First-principles data

BaB2Se4 (Cccm), point defect v_Se, Wyckoff position 8k (0.25, 0.25, 0.14) by r2SCAN+rVV10 with HSE06 band edges (remark: further charges may be stable) => zero-phonon line energy E_ZPL for capture of an electron by the defect with charge +2 1.52 eV, lattice reorganization energy λ (e⁻ capture, initial q = +2) 0.48 eV, average phonon energy for electron capture in charge state +2 37 meV, lower bound on the Huang–Rhys factor S for electron capture in charge state +2 13.2, classical NMP barrier (e⁻ capture, initial charge state +2) 0.56 eV, Eem (radiative e⁻ capture, initial charge +2) 1.04 eV
(001) Fe2Ca2Si2C surface (C2/m), top layer Ca, then Si by DFT (r2SCAN) => outward displacement of the outermost Ca atoms relative to the slab centre -0.05 angstrom
ZnCu2GeSe2S2 (Pmn21), point defect v_Zn, at the chemical potential limit most favorable to the defect by r2SCAN with HSE06 band edges => defect formation energy at mid-gap 0.86 eV
corundum-type indium oxide (R-3c), point defect Al_In by r2SCAN with HSE06 band edges => PL band width W(300 K) for electron capture by the +1 state 0.65 eV